Within rSCAN, NaCl-type indium antimonide is found to have a density of states within about 0.2 eV of the Fermi level of 0.604 states/eV per atom and a mean Fermi velocity of 9.904 10⁵ m/s.

Within GGA-PBEsol, WC-type niobium nitride (-2.4% biaxial strain in the (10-10) plane) is found to have a density of states within about 0.2 eV of the Fermi level of 0.126 states/eV per atom and a mean in-plane stress, positive in tension of -19.54 GPa.

L12 NbCo3 (Pm-3m) (-3% biaxial strain in the (001) plane, other dimensions held) was studied in SCAN, where its density of states within about 0.2 eV of the Fermi level equals 0.663 states/eV per atom and its mean Fermi velocity equals 3.224 10⁵ m/s.

Within r²SCAN, ReSeTe (P6_3mc) is found to have a density of states within about 0.2 eV of the Fermi level of 0.783 states/eV per atom.

An isolated sheet of MgGeSe3 was studied in r²SCAN, where its density of states within about 0.2 eV of the Fermi level equals 0.409 states/eV per atom.

Within TPSS, IrGe (Pnma) (-1% biaxial strain in the (001) plane) is found to have a density of states within about 0.2 eV of the Fermi level of 0.522 states/eV per atom, an energy relative to the unstrained cell of 2.411 meV/atom and a mean in-plane stress, positive in tension of -2.637 GPa.

Within DFT-LDA, Sr2MoNbO6 (P4/mmm) (on the lattice of Sr2MoVO6) is found to have a density of states within about 0.2 eV of the Fermi level of 0.205 states/eV per atom.

Within GGA-PBE, ordered Cd0.5Zn0.5O (R-3m) is found to have a density of states within about 0.2 eV of the Fermi level of 0.018 states/eV per atom, an energy relative to the R3m structure of 51.67 meV/atom, a shear modulus (Hill average) of 62.67 GPa, a Young's modulus (Hill average) of 166.3 GPa, a Poisson's ratio (Hill average) of 0.326 and a longitudinal speed of sound in a polycrystal of 5.707 km/s.

Within GGA-PBE, europium telluride (Fm-3m) (+2% uniaxial strain along [111], other dimensions held) (remark: doubtful) is found to have a density of states within about 0.2 eV of the Fermi level of 0.573 states/eV per atom and a spin polarisation near the Fermi level of 84.54 %.

Within revPBE, FePtB2 (I-4m2) is found to have a density of states within about 0.2 eV of the Fermi level of 0.580 states/eV per atom, a spin polarisation near the Fermi level of -71.16 % and a largest spin moment on one atom of 0.856 μB.

Within GGA-PBE, PbAl2SnO6 (R32) is found to have a density of states within about 0.2 eV of the Fermi level of 0.064 states/eV per atom.

CsCl-type PdMg (Pm-3m) was studied in GGA-PBEsol, where its density of states within about 0.2 eV of the Fermi level equals 0.430 states/eV per atom.

Within rev-vdW-DF2, NbTa2C3 (P-3m1) is found to have a density of states within about 0.2 eV of the Fermi level of 0.329 states/eV per atom.

Within GGA-PBEsol, rhenium trioxide (P6_322) (+3% biaxial strain in the (0001) plane, other dimensions held) is found to have a density of states within about 0.2 eV of the Fermi level of 0.221 states/eV per atom, an energy relative to the unstrained cell of 24.22 meV/atom and a mean in-plane stress, positive in tension of 10.94 GPa.

Within r²SCAN, CaCuSi (P-62m) is found to have a density of states within about 0.2 eV of the Fermi level of 0.466 states/eV per atom.

Within LAK, TeMoN2Br2 (P-6m2) (remark: doubtful) is found to have a density of states within about 0.2 eV of the Fermi level of 0.297 states/eV per atom and a largest spin moment on one atom of 0.696 μB.

Ni6Ge2P (P-62m) (+2% biaxial strain in the (0001) plane, other dimensions held) was studied in DFT-LDA, where its density of states within about 0.2 eV of the Fermi level equals 0.229 states/eV per atom, its energy relative to the unstrained cell equals 13.58 meV/atom and its mean in-plane stress, positive in tension equals 9.107 GPa.

Within GGA-PBE, SnCdZn2O4 (P3m1) (remark: doubtful) is found to have a density of states within about 0.2 eV of the Fermi level of 0.055 states/eV per atom.

IrCoNi2Si4 (Pm) (-2.4% biaxial strain in the (001) plane) was studied in GGA-PBEsol, where its density of states within about 0.2 eV of the Fermi level equals 0.339 states/eV per atom, its energy relative to the unstrained cell equals 15.35 meV/atom and its mean in-plane stress, positive in tension equals -8.379 GPa.

Li2Sn (Fm-3m) was studied in optB86b-vdW, where its density of states within about 0.2 eV of the Fermi level equals 0.669 states/eV per atom and its mean Fermi velocity equals 6.340 10⁵ m/s.

Within GGA-PBEsol, LiRhIn2 (Fm-3m) is found to have a density of states within about 0.2 eV of the Fermi level of 0.367 states/eV per atom, a mean Fermi velocity of 9.065 10⁵ m/s, a shear modulus (Hill average) of 42.32 GPa, a Young's modulus (Hill average) of 111.9 GPa, an elastic constant C11 of 129.7 GPa and an elastic constant C12 of 92.24 GPa.

Ru3Ir (P-3m1) (-2% biaxial strain in the (11-20) plane) was studied in GGA-PBEsol, where its density of states within about 0.2 eV of the Fermi level equals 0.775 states/eV per atom, its energy relative to the unstrained cell equals 27.20 meV/atom and its mean in-plane stress, positive in tension equals -16.21 GPa.

Within DFT-LDA, LaGeSi (I-4m2) is found to have a density of states within about 0.2 eV of the Fermi level of 0.447 states/eV per atom.

Within GGA-PBEsol, L10 PdFe (P4/mmm) is found to have a density of states within about 0.2 eV of the Fermi level of 0.631 states/eV per atom, a mean Fermi velocity of 4.886 10⁵ m/s, a spin polarisation near the Fermi level of -58.19 %, a shear modulus (Hill average) of 89.60 GPa, a Young's modulus (Hill average) of 233.4 GPa and an elastic constant C11 of 364.9 GPa.